- 4H polytype of SiC containing 10^18.3 Al dopant atoms/cm³ after growth at 1350 °C in a 10^−1 bar hydrogen ambient with anion share 0.6: VASP (PBEsol) (remark: hydrogen from H2 or its compound with the anion, whichever gives it the lower chemical potential) log10 of the holes per cm³ 17.67, acceptor level 0.160 eV, log10 of the compensating charge per cm³ 12.34, supersaturation -0.784 eV